Computed values

Compound; Symmetry; Functional; Superconducting temperature by anisotropic Eliashberg theory in r2SCAN [K]
TaZr2C3; C2/m; anisotropic Eliashberg theory in r2SCAN; 1.9